DFT results

compound	case	functional	remark	stable charge across the gap of amorphous InGaZnO4 [e]
V_O near the a-SiO2/a-InGaZnO4 interface	1.3 Å into the amorphous InGaZnO4 from interface 1, at a site bonded to 1 Ga + 2 In	HSE06	one site in one model; shallow levels aren't counted; a lower structure may be missing	2
interstitial H near the interface of amorphous HfO2 on amorphous InGaZnO4	0.3 Å into the amorphous HfO2 from interface 1, bonded to 1 O at charge +1, bonded to 1 In + 1 Zn at charge -1	TASK	one site in one model; shallow levels aren't counted	1
O-deficient site (V_O) with 2 F added, close to the a-Al2O3/a-InGaZnO4 interface	6.6 Å into the amorphous InGaZnO4 from interface 2	HSE06	one site in one model; shallow levels aren't counted	0.00